Crystal; Space group; Case; Theory; Remark; Result
the reaction TaCl5(g) + 5/3 (CH3)3CNH2(g) → TaN(s) + 5/3 CH3C(CH2)CH3(g) + 1/3 N2(g) + 5 HCl(g); -; -; r2SCAN+rVV10//rev-vdW-DF2; this method missed its lab check, putting depositions too far uphill; "electronic energy change of the reaction, ΔE 4.26 eV; reaction free energy at 200 °C with each gas at 1 bar 0.79 eV; reaction free energy at 300 °C with each gas at 1 bar 0.20 eV; reaction free energy at 400 °C with each gas at 1 bar -0.39 eV"
a shorted capacitor of wurtzite Al0.67Sc0.33N (0001) between Al(111) electrodes; -; 8 cation planes thick, ordered alloy with zigzag chains of the rarer cation, fcc Al strained to fit the film, abrupt single-domain model, with 1 N added for each outermost cation at its top interface; PBEsol on r2SCAN+rVV10 geometries; "not checked against measurements; an electrode reconstructed; a band edge is near the Fermi level in r2SCAN+rVV10, so carriers may spill into the film"; up-minus-down polarization difference in n-type SBH, averaged over both electrodes -0.78 eV
Ni; Fm-3m, cubic; migration of the He interstitial, ferromagnetic; RPBE + harmonic transition-state theory; "not checked against measurements; rough, as the barrier is comparable to kT; most of the impurity would be trapped at vacancies, so a measured diffusivity would be lower"; "base-10 logarithm of the diffusivity D (m²/s) at 100 °C -7.9; base-10 logarithm of the diffusivity D (m²/s) at 400 °C -7.2; base-10 logarithm of the diffusivity D (m²/s) at 800 °C -6.8; diffusion Ea (local Arrhenius slope, 400 °C) 0.12 eV; log10 D0 (D0 in m²/s, T = 400 °C) -6.3"
P21/c HfO2 with 18.8% of the cations replaced by Al, charge-balanced by O vacancies at 4.69% site concentration; -; stress-free, one quasi-random Hf26Al6O61 cell; r2SCAN+rVV10; -; "average QTAIM atomic charge of Al 2.59 e; average QTAIM atomic charge of Hf 2.71 e; average QTAIM atomic charge of O -1.41 e"
gas-phase reaction ZnI2 + HF → ZnFI + HI; -; -; ωB97M(2)//PBE0-D3(BJ); "not checked against measurements; the saddle lies below the separated products; the barrier from the reactants' complex may be much higher"; one-step activation enthalpy at 298 K relative to the separated reactants 66.0 kJ mol⁻¹
underdense amorphous InGaZnO4 of density 4.75 g/cm³; -; "O atom (bonded to 1 In, 1 Ga and 1 Zn; 3.66 Å from the defect) at interstitial H (charge -1; as a hydroxyl; nearest metals Ga at 2.4 Å, Zn at 2.6 Å, In at 2.8 Å, Zn at 3.3 Å and Zn at 3.4 Å)"; r2SCAN; "not checked against measurements; a learned potential made the glass; metals trap two of the electrons, and in HSE06 such forms are almost never as stable as charge +1; includes a lasting rearrangement of the glass; without the cell's charged background, about 0.2 eV higher per unit of positive charge; with the core hole its sign may differ"; "initial-state O 1s core-level shift (CLS) from the mean O binding energy in the defect-free film -0.21 eV; initial-state oxygen 1s core-electron binding energy minus that of the same atom without the defect 0.02 eV"
ZnSe; -; H interstitial defect (H_i), with the pure elements as reservoirs; rev-vdW-DF2 with HSE06 band edges; not checked against measurements; "defect formation enthalpy with the Fermi energy at midgap 1.31 eV; stable charge state q at midgap EF 1 e"
Co_4/TiN(111)-Ti (clean surface, Ti-terminated); -; lowest form found, unreacted with the surface; r2SCAN+rVV10; "this method missed its lab check; the slab's magnetism may be an artefact; the reference is hcp Co, though this method puts fcc lower"; energy per atom relative to the bulk metal 0.40 eV
3C-SiC; -; Si-site Ir (Ir_Si); DD-RSH-CAM; "spin-orbit coupling matters here, and is left out; less sure for a partly filled d or f shell"; "(+/0) defect level above the top of the valence band 2.01 eV; (+/0) defect level below the bottom of the conduction band 0.43 eV"
monoclinic ZrO2(-111) with a bridging hydroxyl coverage of 4.5 OH/nm²; -; reaction O-H* + Ti(NMe2)4 → O-Ti(NMe2)3* + HNMe2 (first ligand exchange), 1.33 nm² cell; transition-state theory on HSE06-D3(BJ)//r2SCAN+rVV10; r2SCAN+rVV10 missed its lab check on barriers; "log₁₀ of the first-order rate constant for reaction from the adsorbed state, in s⁻¹, at 100 °C 10.9; log₁₀ of the first-order rate constant for reaction from the adsorbed state, in s⁻¹, at 200 °C 11.3; log₁₀ of the first-order rate constant for reaction from the adsorbed state, in s⁻¹, at 300 °C 11.6; log₁₀ of the first-order rate constant for reaction from the adsorbed state, in s⁻¹, at 400 °C 11.7"
single In atom on defective monolayer h-BN (free-standing, 4-atom vacancy: one B and its three first neighbours); -; -; rev-vdW-DF2 on r2SCAN+rVV10 geometries; the same calculation in r2SCAN+rVV10 missed its lab check; "adsorption energy at the most stable site, relative to the isolated atom (positive = bound) 1.10 eV; energy at the penetration transition state, referenced to the free atom 1.94 eV; energy at the most stable site relative to an adatom on the pristine sheet -0.81 eV; ΔETS for passing through the sheet (ref. adatom on pristine sheet) 2.23 eV"
bare Ru(0001); -; S atom (bonded to 2 C, and to Ru of the surface) of intact adsorbed thiophene, coverage 0.99 per nm²; r2SCAN ΔSCF on r2SCAN+rVV10 geometries; "not checked against measurements; at best metastable, as a reacted form is lower"; "core-level S 2p3/2 binding-energy shift (relative to S bonded to 2 C in gaseous thiophene, after adding the adsorbate-free surface's work function) -1.40 eV; initial-state part of the S 2p3/2 shift (relative to S bonded to 2 C in gaseous thiophene, after adding the adsorbate-free surface's work function) 1.66 eV; final-state (screening) part of the S 2p3/2 shift (relative to S bonded to 2 C in gaseous thiophene, after adding the adsorbate-free surface's work function) -3.06 eV"
scandium-doped GaN, rocksalt phase, doping level 16.7% of cation sites; -; stress-free, one quasi-random Ga40Sc8N48 cell; r2SCAN; -; unit-cell parameter a 4.272 Å
SiH3Cl on a clean silicon (100) surface, p(2×2) reconstruction with asymmetric (buckled) dimers; -; coverage 0.85 per nm², intact; RPBE-D3//r2SCAN+rVV10; "the same calculation in r2SCAN+rVV10 missed its lab check; at best metastable, as a reacted form is lower in r2SCAN+rVV10"; E_ads (negative for stable adsorption) -0.35 eV
oxygen vacancy (V_O) in the vicinity of the Al2O3/GaN(0001) interface; -; 1.7 Å into the amorphous Al2O3 from interface 2, the N face, (000-1), of GaN against Al2O3, at a site bonded to 3 Al; HSE06; "one site in one model; the defect moves or rebonds away from this site; a lower structure may be missing; this method missed its lab check"; spacing of the (q/q−1) and (q+1/q) charge transition levels, U_eff = ε(q/q−1) − ε(q+1/q), at q = +1 -0.73 eV
gas-phase ligand-exchange reaction RuF5 + Zn(C2H5)2 → Ru(C2H5)F4 + Zn(C2H5)F; -; -; collision theory for hard spheres 5 Å across; "not checked against measurements; no saddle was found, and the real rate may be far lower"; "base-10 logarithm of an upper limit to the limiting high-pressure rate constant k∞ in cm³ molecule⁻¹ s⁻¹ at 100 °C -9.6; base-10 logarithm of an upper limit to the limiting high-pressure rate constant k∞ in cm³ molecule⁻¹ s⁻¹ at 200 °C -9.5; base-10 logarithm of an upper limit to the limiting high-pressure rate constant k∞ in cm³ molecule⁻¹ s⁻¹ at 300 °C -9.5; base-10 logarithm of an upper limit to the limiting high-pressure rate constant k∞ in cm³ molecule⁻¹ s⁻¹ at 400 °C -9.5"
amorphous Al2O3 on an amorphous InGaZnO4 substrate; -; "Ga atom (bonded to 4 O at 1.77 to 1.93 Å; 5.9 Å from the defect's centre; 2.2 Å into the amorphous InGaZnO4 from the interface) at C on O's site with added H (charge +3; 0.3 Å into the amorphous InGaZnO4 from the interface) in a stack"; PBEsol ΔSCF on HSE06 geometries; "atoms' shifts narrowly missed their lab check; one small model of the interface; includes a wider rearrangement of the stack; atoms move off their sites; a lower structure may be missing"; "Ga 2p BE shift vs. the same atom without the defect 0.34 eV; contribution of initial-state effects to the gallium 2p XPS shift compared with the same atom without the defect 0.50 eV; core-hole screening contribution to the Ga 2p shift with respect to the same atom in the absence of the defect -0.16 eV"
Ba-substituted perovskite SrTiO3 (1 Ba on Sr sites per 4 formula units); -; (001) film clamped to the lattice of LaNiO3, space group Cmm2; HSE06 on r2SCAN+rVV10 geometries; "not checked against measurements; for one orientation of the dopants"; computed E_gap 3.6 eV
aqueous cleavage of the B-O bond of B(OH)2-OPO(OH)2 (a cluster model of borophosphosilicate glass) by HF; -; 3 further explicit waters, etchant at 1 mol/L, associative path; LC-ωPBE-D3(BJ)/SMD//B3LYP-D4; this method missed its lab check; "Gibbs energy of activation at 25 °C taken as the largest increase from the reactants or any preceding minimum 29.4 kJ mol⁻¹; log10 of the reaction rate per bond in 1/s from the Eyring equation at 25 °C with 1 M etchant 7.6"
Si–O bond cleavage in SiF3-OSi(OH)2F (a cluster model of SiO2) by OH⁻ in aqueous solution; -; 3 further explicit waters, etchant at 1 mol/L, associative path; ωB97M-V/SMD//B3LYP-D4; this method missed its lab check; "Gibbs energy of activation at 25 °C taken as the largest increase from the reactants or any preceding minimum 70.2 kJ mol⁻¹; log10 of the reaction rate per bond in 1/s from the Eyring equation at 25 °C with 1 M etchant 0.5"
wurtzite Al0.75Sc0.25N with Zr on 6.25% of the cation sites and compensating vacancies on 2.08% of the cation sites; -; (0001) film at -2% biaxial strain, one quasi-random Al32Sc12Zr3N48 cell; r2SCAN; the same calculation in r2SCAN+rVV10 missed its lab check; electromechanical coupling factor kt² 13.2 %
the gas-phase reaction GeCl3(OH) → GeCl3 + OH; -; -; ωB97M-V//PBE0-D3(BJ); not checked against measurements; "bond dissociation energy at 298 K (as an enthalpy) 402.5 kJ mol⁻¹; ΔG_rxn at 298 K and 1 bar 358 kJ mol⁻¹; ΔG_rxn at 500 K and 1 bar 328 kJ mol⁻¹; ΔG_rxn at 700 K and 1 bar 297 kJ mol⁻¹"
isolated neutral Li–Na atom pair; -; lowest electronic state found; scalar-relativistic r2SCAN; -; "energy of the HOMO with the atoms 0.6 Å apart -4.18 eV; energy of the HOMO with the atoms 0.7 Å apart -4.20 eV; energy of the HOMO with the atoms 0.8 Å apart -4.16 eV; energy of the HOMO with the atoms 0.9 Å apart -4.10 eV; energy of the HOMO with the atoms 1 Å apart -4.04 eV; energy of the HOMO with the atoms 1.1 Å apart -3.98 eV"
interstitial H near the interface of Si4O5N2 on Si(001); -; 5.5 Å into the Si from interface 1, bonded to 2 Si at charge +1, bonded to 1 Si at charge -1; HSE06; "one site in one model; this method missed its lab check"; one third of the trace of the 29Si hyperfine tensor A, atom with the most spin, charge state 0 -156.3 MHz